Relaxed structures from a DFT study of C on O's site next to La on Hf's site in HfZrO4 (Pc); polar orthorhombic phase, Hf and Zr in alternate (001) planes, at a 4-fold site of O

They can include metastable forms, forms that only their symmetry keeps from distorting, and reference structures, such as a clean host or a free molecule. Many lattices were held, and may come from another functional. Learned potentials proposed many of the starting structures, and made any amorphous part.

A supercell with the defect (1 C, 15 Hf, 1 La, 63 O and 16 Zr atoms, charge -1), relaxed in r2SCAN:
96
Lattice="10.5309 0 -0.0159 -0.0154 5.0511 10.1562 5.2654 -10.1022 -0.008" pbc="T T T"
Hf 10.712 -8.968 -0.004
Hf 5.452 -8.916 -0.009
Hf 8.104 -6.204 0.011
Hf 13.364 -6.203 -0.009
Hf 10.715 -3.842 0.025
Hf 8.076 -1.174 -0.005
Hf 2.824 -1.135 0.016
O 6.703 -5.212 1.237
O 4.047 -4.831 1.247
O 1.402 -0.173 1.239
O 6.679 -0.192 1.24
O 9.31 0.212 1.221
O 11.948 -5.254 1.287
O 9.337 -4.858 1.305
O 4.049 0.197 1.266
O 13.829 -7.213 1.747
O 11.202 -7.954 1.799
O 5.939 -7.923 1.786
O 8.571 -7.21 1.834
O 5.934 -2.885 1.822
O 8.548 -2.168 1.79
O 11.188 -2.898 1.861
O 3.295 -2.125 1.858
Zr 5.089 -6.213 2.506
Zr 10.366 -6.246 2.536
Zr 7.749 -3.881 2.535
Zr 12.986 -3.85 2.519
Zr 5.071 -1.188 2.537
Zr 10.354 -1.176 2.525
Zr 7.716 1.201 2.496
Zr 2.435 1.193 2.582
O 8.982 0.073 3.694
O 6.463 -5.257 3.792
O 11.758 -5.251 3.806
O 9.108 -4.9 3.808
O 3.84 -4.769 3.804
O 1.283 -0.318 3.789
O 6.426 -0.169 3.77
O 3.853 0.216 3.831
O 14.974 -7.104 4.194
O 7.216 -7.873 4.324
O 9.723 -2.284 4.266
O 9.834 -7.207 4.396
O 7.143 -2.977 4.377
O 12.441 -2.892 4.407
O 4.554 -2.161 4.396
O 7.173 2.161 4.355
Hf 7.932 -1.195 4.914
Hf 13.321 -6.219 5.018
Hf 10.682 -3.876 5.028
Hf 8.052 -6.219 5.059
Hf 5.398 -3.911 5.057
Hf 2.787 -1.157 5.081
Hf 5.407 1.175 5.076
La 10.492 1.131 5.266
O 6.65 -5.254 6.332
O 11.926 -5.3 6.334
O 14.539 -4.911 6.312
O 9.271 -4.774 6.338
O 6.556 -0.237 6.279
O 4.033 0.212 6.353
C 9.116 -0.485 6.528
O 12.076 -0.248 6.491
O 8.707 2.7 6.758
O 11.197 -2.957 6.859
O 5.966 -2.906 6.889
O 3.347 -2.21 6.893
O 5.96 2.154 6.908
O 3.339 2.925 6.892
O 8.557 -1.856 6.993
O 0.774 2.192 7.248
Zr 10.365 -6.219 7.584
Zr 15.626 -6.213 7.638
Zr 12.989 -3.898 7.569
Zr 7.717 -3.821 7.61
Zr 5.082 -1.183 7.589
Zr 7.707 1.076 7.603
Zr 2.535 1.216 7.69
Zr 10.603 -1.284 7.809
O 6.531 -5.2 8.86
O 11.77 -5.243 8.877
O 9.137 -4.832 8.879
O 14.382 -4.849 8.86
O 6.504 -0.212 8.88
O 3.916 0.192 8.908
O 11.838 -0.124 8.992
O 9.168 0.239 9.005
O 7.179 -2.846 9.43
O 12.378 -2.798 9.35
O 4.53 -2.189 9.444
O 4.554 2.886 9.445
O 9.794 -2.213 9.542
O 7.191 2.184 9.454
O 9.836 2.936 9.502
O 1.975 2.184 9.614
Hf 5.46 1.192 10.144

A supercell with the defect (1 C, 15 Hf, 1 La, 63 O and 16 Zr atoms, charge -1), relaxed in HSE06:
96
Lattice="10.5309 0 -0.0159 -0.0154 5.0511 10.1562 5.2654 -10.1022 -0.008" pbc="T T T"
Hf 10.711 -8.962 0.006
Hf 5.45 -8.909 0.003
Hf 8.106 -6.212 0.02
Hf 13.362 -6.203 -0.004
Hf 5.477 -3.856 -0.005
Hf 10.712 -3.843 0.036
Hf 8.077 -1.182 0.005
Hf 2.825 -1.143 0.026
O 6.717 -5.201 1.243
O 1.419 -0.158 1.245
O 6.697 -0.176 1.248
O 9.33 0.194 1.229
O 11.963 -5.24 1.296
O 9.349 -4.871 1.318
O 4.061 -4.844 1.256
O 4.067 0.181 1.273
O 13.844 -7.232 1.728
O 5.953 -7.906 1.776
O 11.216 -7.936 1.786
O 8.587 -7.227 1.822
O 5.948 -2.868 1.809
O 11.203 -2.88 1.848
O 8.564 -2.186 1.779
O 3.31 -2.142 1.845
Zr 5.086 -6.215 2.518
Zr 10.364 -6.249 2.55
Zr 7.747 -3.881 2.544
Zr 12.985 -3.846 2.533
Zr 5.074 -1.193 2.547
Zr 10.354 -1.18 2.537
Zr 7.716 1.208 2.505
Zr 2.435 1.195 2.591
O 8.973 0.068 3.696
O 6.447 -5.245 3.795
O 11.744 -5.24 3.814
O 9.093 -4.909 3.815
O 3.827 -4.779 3.813
O 1.274 -0.307 3.793
O 6.417 -0.161 3.776
O 3.841 0.206 3.834
O 14.953 -7.121 4.178
O 7.205 -7.859 4.308
O 12.423 -7.929 4.33
O 9.717 -2.29 4.257
O 9.823 -7.218 4.381
O 7.131 -2.962 4.358
O 12.43 -2.881 4.39
O 4.543 -2.169 4.38
Hf 7.93 -1.19 4.923
Hf 13.321 -6.226 5.03
Hf 10.682 -3.87 5.039
Hf 8.05 -6.226 5.069
Hf 5.397 -3.905 5.066
Hf 2.784 -1.16 5.088
Hf 5.404 1.179 5.088
La 10.489 1.128 5.272
O 11.936 -5.288 6.345
O 6.663 -5.239 6.337
O 14.551 -4.924 6.321
O 6.558 -0.226 6.287
O 9.281 -4.778 6.35
O 4.037 0.202 6.36
C 9.116 -0.49 6.533
O 12.079 -0.238 6.498
O 8.715 2.683 6.749
O 11.212 -2.941 6.85
O 5.98 -2.89 6.877
O 3.358 -2.224 6.878
O 5.972 2.169 6.897
O 3.357 2.911 6.881
O 8.57 -1.854 6.983
O 0.794 2.216 7.214
Zr 10.363 -6.219 7.594
Zr 15.624 -6.221 7.647
Zr 12.987 -3.895 7.582
Zr 7.709 -3.829 7.621
Zr 5.079 -1.185 7.595
Zr 7.706 1.07 7.611
Zr 2.53 1.22 7.696
Zr 10.6 -1.283 7.809
O 6.513 -5.187 8.861
O 11.753 -5.229 8.883
O 14.365 -4.864 8.865
O 9.119 -4.846 8.885
O 6.493 -0.202 8.881
O 3.903 0.183 8.91
O 11.824 -0.117 8.995
O 9.156 0.23 9.016
O 12.371 -2.785 9.334
O 7.171 -2.837 9.415
O 4.522 -2.199 9.425
O 7.182 2.193 9.441
O 4.547 2.874 9.43
O 9.787 -2.226 9.522
O 9.827 2.92 9.482
O 1.963 2.195 9.591

A supercell with the defect (1 C, 15 Hf, 1 La, 63 O and 16 Zr atoms, charge -1), relaxed in PBEsol:
96
Lattice="10.5309 0 -0.0159 -0.0154 5.0511 10.1562 5.2654 -10.1022 -0.008" pbc="T T T"
Hf 10.714 -8.971 -0.003
Hf 8.104 -6.203 0.01
Hf 13.366 -6.203 -0.009
Hf 10.715 -3.841 0.027
Hf 8.079 -1.175 -0.006
Hf 2.826 -1.133 0.015
O 6.703 -5.211 1.246
O 1.402 -0.172 1.249
O 6.681 -0.191 1.249
O 9.311 0.209 1.23
O 11.947 -5.253 1.294
O 9.336 -4.859 1.31
O 4.048 -4.833 1.257
O 4.049 0.196 1.275
O 13.834 -7.219 1.744
O 11.207 -7.95 1.795
O 5.944 -7.917 1.778
O 8.575 -7.215 1.832
O 5.94 -2.879 1.816
O 8.555 -2.174 1.784
O 11.192 -2.894 1.859
O 3.299 -2.132 1.852
Zr 5.085 -6.215 2.508
Zr 10.362 -6.246 2.534
Zr 7.746 -3.881 2.534
Zr 12.983 -3.853 2.519
Zr 5.066 -1.189 2.537
Zr 10.349 -1.174 2.529
Zr 7.714 1.201 2.497
Zr 2.427 1.193 2.585
O 8.981 0.075 3.7
O 6.459 -5.259 3.796
O 11.756 -5.254 3.809
O 9.104 -4.9 3.81
O 3.836 -4.775 3.81
O 1.274 -0.316 3.798
O 6.421 -0.168 3.773
O 3.847 0.215 3.835
O 14.975 -7.117 4.192
O 7.206 -7.876 4.32
O 9.72 -2.281 4.263
O 7.17 2.159 4.349
O 9.83 -7.208 4.387
O 7.142 -2.978 4.366
O 12.439 -2.894 4.398
O 4.55 -2.161 4.387
Hf 7.927 -1.193 4.912
Hf 13.325 -6.223 5.018
Hf 10.682 -3.879 5.024
Hf 8.049 -6.221 5.059
Hf 5.399 -3.911 5.056
Hf 2.784 -1.157 5.08
Hf 5.405 1.177 5.076
La 10.487 1.121 5.279
O 11.928 -5.299 6.34
O 6.654 -5.245 6.34
O 14.54 -4.913 6.319
O 9.275 -4.775 6.345
O 6.559 -0.234 6.288
O 4.033 0.211 6.361
C 9.116 -0.5 6.534
O 12.075 -0.243 6.501
O 8.714 2.692 6.754
O 11.204 -2.952 6.852
O 5.973 -2.895 6.881
O 3.351 -2.213 6.889
O 5.966 2.16 6.903
O 3.347 2.921 6.886
O 8.566 -1.849 6.995
O 0.784 2.204 7.233
Zr 10.362 -6.215 7.583
Zr 15.627 -6.21 7.637
Zr 12.985 -3.9 7.567
Zr 7.716 -3.813 7.609
Zr 5.076 -1.18 7.59
Zr 7.703 1.078 7.6
Zr 2.534 1.219 7.691
Zr 10.61 -1.289 7.818
O 6.532 -5.197 8.862
O 11.77 -5.243 8.88
O 9.137 -4.83 8.883
O 14.381 -4.848 8.864
O 6.5 -0.211 8.884
O 3.913 0.193 8.913
O 11.837 -0.12 8.998
O 9.166 0.235 9.003
O 12.374 -2.795 9.338
O 7.179 -2.847 9.424
O 4.529 -2.188 9.435
O 7.194 2.181 9.446
O 4.554 2.888 9.437
O 9.795 -2.214 9.543
O 9.837 2.936 9.491
O 1.974 2.185 9.605
Hf 5.438 -3.866 10.146
Hf 5.462 1.193 10.144

A supercell with the defect (1 C, 15 Hf, 1 La, 63 O and 16 Zr atoms, charge -1), relaxed in RPBE:
96
Lattice="10.5309 0 -0.0159 -0.0154 5.0511 10.1562 5.2654 -10.1022 -0.008" pbc="T T T"
Hf 10.713 -8.97 -0.014
Hf 8.102 -6.199 -0.003
Hf 13.368 -6.207 -0.013
Hf 10.719 -3.84 0.01
Hf 8.075 -1.174 -0.012
Hf 2.825 -1.131 0.004
O 6.687 -5.226 1.235
O 4.034 -4.818 1.244
O 1.386 -0.186 1.239
O 6.66 -0.207 1.236
O 9.291 0.23 1.217
O 11.93 -5.266 1.278
O 9.319 -4.842 1.291
O 4.029 0.215 1.263
O 11.189 -7.967 1.823
O 5.928 -7.934 1.801
O 13.816 -7.197 1.78
O 5.924 -2.896 1.843
O 8.533 -2.152 1.815
O 8.555 -7.197 1.853
O 11.175 -2.908 1.875
O 3.282 -2.113 1.877
Zr 5.087 -6.212 2.499
Zr 10.359 -6.242 2.519
Zr 7.744 -3.885 2.524
Zr 12.981 -3.854 2.503
Zr 5.066 -1.183 2.524
Zr 10.353 -1.168 2.514
Zr 7.713 1.194 2.486
Zr 2.427 1.191 2.578
O 8.997 0.091 3.691
O 6.477 -5.272 3.781
O 11.767 -5.266 3.791
O 9.118 -4.888 3.794
O 3.848 -4.758 3.789
O 1.28 -0.325 3.786
O 6.433 -0.179 3.756
O 3.86 0.227 3.82
O 15.017 -7.082 4.227
O 9.745 -2.261 4.277
O 7.226 -7.905 4.35
O 9.852 -7.187 4.409
O 7.171 -3.006 4.403
O 12.459 -2.912 4.418
O 4.575 -2.143 4.41
O 7.2 2.137 4.373
Hf 7.938 -1.198 4.901
Hf 8.048 -6.222 5.048
Hf 13.324 -6.218 5.006
Hf 5.398 -3.913 5.048
Hf 10.682 -3.88 5.015
Hf 2.786 -1.157 5.07
Hf 5.409 1.176 5.065
La 10.484 1.125 5.267
O 6.633 -5.273 6.331
O 11.914 -5.313 6.326
O 14.524 -4.897 6.309
O 9.255 -4.765 6.33
O 6.548 -0.25 6.274
O 4.02 0.224 6.347
C 9.108 -0.476 6.523
O 12.057 -0.254 6.479
O 8.698 2.71 6.777
O 11.183 -2.97 6.877
O 5.954 -2.917 6.908
O 3.334 -2.197 6.915
O 5.949 2.145 6.926
O 3.323 2.935 6.913
O 8.552 -1.847 7.006
O 0.749 2.168 7.273
Zr 10.361 -6.216 7.573
Zr 15.622 -6.213 7.627
Zr 12.984 -3.902 7.559
Zr 7.715 -3.824 7.594
Zr 5.078 -1.178 7.579
Zr 7.708 1.074 7.588
Zr 2.53 1.21 7.677
Zr 10.599 -1.277 7.795
O 6.546 -5.217 8.85
O 14.394 -4.836 8.849
O 11.782 -5.26 8.864
O 9.148 -4.813 8.866
O 6.511 -0.226 8.871
O 3.925 0.207 8.897
O 11.85 -0.139 8.98
O 9.178 0.25 8.98
O 7.199 -2.866 9.438
O 12.402 -2.828 9.374
O 4.55 -2.168 9.459
O 7.213 2.161 9.467
O 4.576 2.913 9.463
O 9.856 2.961 9.523
O 9.818 -2.187 9.562
O 1.999 2.162 9.626
Hf 5.439 -3.869 10.135
Hf 5.46 1.193 10.136
